Crystal; System; Method; Remark; σ11 for bulk material strained to match the film (axis 1 along the 6.79 Å in-plane cell edge, tension positive) [GPa]; Bulk stress σyy at the same strain (y in-plane and perpendicular to the 6.79 Å cell edge, tension positive) [GPa]; Absolute value of the bulk shear stress τxy at the film's strain (x along the 6.79 Å lattice vector, z along the film normal) [GPa]
5-cation-layer free-standing (111) slab of cubic P-43m ZrO2; at -6% biaxial strain, bare, held to its symmetry; r2SCAN+rVV10; not checked against measurements; -10.94; -10.97; 0.03